{"formula": "Na4NiSeO6", "sg": "No. 5", "xc": "HSE06 hybrid DFT", "maximum absolute local magnetic moment on Ni (atomic-sphere integration) [μB]": 1.71}